At the r2SCAN+rVV10 level, GaS (R-3m, rhombohedral) (-2% equibiaxial strain in (10-10)) shows an electron band mass of 0.50 mₑ. According to HSE06+D3(BJ), C9H5N (P-1) (-1.5% biaxial strain in the (010) plane) (remark: doubtful) has an electron band mass of 1.28 mₑ. According to r2SCAN+D3(BJ)-ATM, C14H4S12 (P-1, triclinic) has an electron band mass of 2.60 mₑ. At the AM05 level, PbBiSe2F (P4/nmm) (on the lattice of BaBiSe2F) shows an electron band mass of 0.18 mₑ.